DFT results

With rVV10, we obtain for triclinic ordered PtSe1.6Te0.4 (P-1) a DOS within ~0.4 eV of E_F of 0.341 states/eV per atom.

With HISS, we obtain for tetragonal NaLi2CrO4 (I-42m) a maximum local spin moment of 0.875 Bohr magnetons.